Computed values

According to DFT (r2SCAN), Co migration by the interstitial mechanism in BN in F-43m (path: the lowest for long-range travel, charge 0) (remark: a rival form or path lies close; it may have changed its form; not checked against measurements) has a migration barrier at +1% strain under uniaxial stress along [110] in the most favourable orientation of 0.838 eV.
At the DFT (r2SCAN) level, migration of the Cr interstitial in diamond (carbon) (path: the lowest for long-range travel, charge 0) (remark: a rival form or path lies close; it may have changed its form; this method missed its lab check) shows a migration barrier at +1% strain under uniaxial stress along [110] in the most favourable orientation of 3.373 eV.